Simulation summary

formula & space group & system & functional & density of states N(E) averaged over approximately E$_F$ ± 0.2 eV [states/eV per atom] \\
\hline
InGaNSb & P3m1 & - & vdW-DF-C09 & 0.207 \\
rock-salt scandium monosulphide(110) surface & Fm-3m & slab thickness = 7.3 Å & r2SCAN+rVV10 & 0.558 \\